1. (100) surface of β-ZrF$_{4}$ with one ZrF$_{4}$ unit added, reaction Zr* + F* + NH3(g) → Zr(NH2)* + HF(g) at the added Zr atom (originally bonded to 6 F), 1.54 nm² cell: rev-vdW-DF2//r2SCAN+rVV10 (remark: not checked against measurements) ΔE$_{rxn}$ for the ligand-uptake step 0.71 eV
2. β-phase PbF$_{2}$(111), reaction PbBr* + F* + SiBr4(g) → PbBr2* + SiFBr3(g) at a top Pb atom (originally bonded to 7 F), 1.35 nm² cell: rev-vdW-DF2//r2SCAN+rVV10 (remark: not checked against measurements; may include a rearrangement of the surface) ΔE$_{rxn}$ for the ligand-uptake step -0.78 eV
3. α-AlF3(01-12) with one added AlF3 unit, reaction Al(OiPr)* + F* + iPrOH(g) → Al(OiPr)2* + HF(g) at the added Al atom (originally bonded to 5 F), 1.92 nm² cell: r2SCAN+rVV10 (remark: not checked against measurements) ΔE$_{rxn}$ for the ligand-uptake step -0.09 eV
4. bare rutile TiO2(110), reaction Ti(Me2amd)2* + H(Me2amd)(g) → Ti(Me2amd)3* + H* (on O) (Me2amd = N,N'-dimethylacetamidinate) at a top Ti atom (originally bonded to 5 O), 1.15 nm² cell: HSE06-D3(BJ)//r2SCAN+rVV10 (remark: not checked against measurements; a state may be metastable; crowded by its periodic images; sensitive to the slab's thickness) ΔE$_{rxn}$ for the ligand-uptake step 0.61 eV
5. F-terminated m-ZrO$_{2}$(-111) (18.0 F nm⁻²), reaction Zr(acac)3* + F* + Hacac(g) → Zr(acac)4* + HF(g) at a top Zr atom (originally bonded to 6 F; already out on the surface, 6.4 Å from its lattice site), in a rebuilt form of the surface, 1.33 nm² cell: HSE06-D3(BJ)//r2SCAN+rVV10 (remark: not checked against measurements; a state may be metastable; crowded by its periodic images; the surface has many rebuilt forms, and lower ones may exist; the surface is metastable, as it has a lower form) ΔE$_{rxn}$ for the ligand-uptake step 0.68 eV
6. (110) surface of NiF$_{2}$, reaction Ni* + F* + Si(CH3)3(OCH3)(g) → Ni(OCH3)* + SiF(CH3)3(g) at a top Ni atom (originally bonded to 5 F), 1.20 nm² cell: ωB97M-V//r2SCAN+rVV10 (remark: not checked against measurements) ΔE$_{rxn}$ for the ligand-uptake step -0.55 eV
7. (111) surface of BaF$_{2}$, reaction BaI* + F* + HI(g) → BaI2* + HF(g) at a top Ba atom (originally bonded to 7 F), 1.48 nm² cell: ωB97M-V//r2SCAN+rVV10 (remark: not checked against measurements; a state may be metastable) ΔE$_{rxn}$ for the ligand-uptake step -0.24 eV
8. GaF$_{3}$(01-12) with a single extra GaF$_{3}$ formula unit, reaction Ga* + F* + HCOOH(g) → Ga(HCOO)* + HF(g) at the added Ga atom (originally bonded to 6 F), 2.01 nm² cell: RPBE//r2SCAN+rVV10 (remark: not checked against measurements; a state may be metastable) ΔE$_{rxn}$ for the ligand-uptake step -0.26 eV
9. (111) surface of SrF$_{2}$, reaction Sr* + F* + CH3COOH(g) → Sr(CH3COO)* + HF(g) at a top Sr atom (originally bonded to 7 F), 1.29 nm² cell: RPBE//r2SCAN+rVV10 (remark: not checked against measurements) ΔE$_{rxn}$ for the ligand-uptake step 0.50 eV
10. (0001) surface of LaF$_{3}$, reaction La* + F* + Htfac(g) → La(tfac)* + HF(g) (tfac = trifluoroacetylacetonate) at a top La atom (originally bonded to 9 F), 1.33 nm² cell: HSE06-D3(BJ)//r2SCAN+rVV10 (remark: not checked against measurements) ΔE$_{rxn}$ for the ligand-uptake step -0.27 eV
11. (100) surface of HfF$_{4}$, reaction Hf(OiPr)* + F* + iPrOH(g) → Hf(OiPr)2* + HF(g) at a top Hf atom (originally bonded to 6 F), 1.52 nm² cell: ωB97M-V//r2SCAN+rVV10 (remark: not checked against measurements; a state may be metastable) ΔE$_{rxn}$ for the ligand-uptake step 0.06 eV
12. (-111) surface of HfF$_{4}$, reaction Hf* + F* + Hacac(g) → Hf(acac)* + HF(g) at a top Hf atom (originally bonded to 6 F), 1.78 nm² cell: RPBE//r2SCAN+rVV10 (remark: not checked against measurements) ΔE$_{rxn}$ for the ligand-uptake step 0.13 eV